Computed values

MgY2In9 intermetallic in P4/mmm, #123, neutral Y vacancy, 24 atoms per supercell by DFT (r2SCAN) => average DOS within approximately ±0.4 eV of the Fermi level 0.435 states/eV per atom
BaIrNiSi2 in I-4m2, Pt substituting for Ni, 1 in 5 by DFT (r2SCAN) => substitutional energy -0.88 eV